* CaLaAg in P-62m: DFT (r2SCAN) μ_Ca 0.06 μ_B, μ_La 0.26 μ_B
* Ce₃Ga in Pm-3m: DFT (r2SCAN) μ_Ce 1.12 μ_B, μ_Ga -0.11 μ_B
* FePd₁₂Cu₆ in R-3: DFT (r2SCAN) μ_Fe 3.59 μ_B
* CoMn₃O₈ in P6₃mc: r2SCAN+U μ_Co -0.89 μ_B, μ_Mn 2.61 μ_B
* NaCaPuCl₆ in P-31c: r2SCAN+U μ_Pu 4.72 μ_B
* La₄Sn₂O in I4/mmm: DFT (r2SCAN) μ_Sn -0.05 μ_B
* LaY2Ni in Pnma: DFT (r2SCAN) μ_La 0.07 μ_B, μ_Y 0.09 μ_B, μ_Ni 0.06 μ_B
* Mn₄GaC₂ in Cmcm: DFT (r2SCAN) μ_Ga -0.13 μ_B, μ_C -0.27 μ_B
* KMnUS3 in Cmcm: DFT (r2SCAN) μ_Mn 3.85 μ_B, μ_U -2.26 μ_B
* K2PaU2S6 in C2/m: r2SCAN+rVV10 μ_Pa 1.01 μ_B, μ_U 2.47 μ_B
* K3VCl6 in P21/c: r2SCAN+U+rVV10 μ_V 1.75 μ_B
* La₃AuGe₂ in Pnma: DFT (r2SCAN) μ_Au 0.04 μ_B
* CoSi₆₄ in R-3m: DFT (r2SCAN) μ_Co 1.06 μ_B
* Ra₂LuCmO₆ in Fm-3m: DFT (r2SCAN) μ_Lu -0.05 μ_B, site-projected magnetic moment of curium 5.24 μ_B, μ_O -0.13 μ_B
* Mn₃Ni in I4/mmm: DFT (r2SCAN) μ_Ni 0.83 μ_B
* K₂EuGeSe₅ in P2₁/c: r2SCAN+rVV10 μ_Eu 6.82 μ_B